DFT results

According to HSE06 (partly with r2SCAN force constants) + T-matrix and Boltzmann transport, a vacancy on C's site in 4H-SiC (P63mc) (4H polytype, hexagonal (h) C site, charge +2, no free-carrier scattering, averaged over directions) (remark: the same calculation in r2SCAN missed its lab check on dopants that give free carriers; the defect's scattering is probably a little low; rough, as it's largely extrapolated to long waves; from a small supercell, whose images affect the defect strongly; a lower structure may have been missed; this charge state may not be the stable one) has a lattice thermal conductivity at 300 K (1e21 defects/cm³) of 74.7 W/(m K).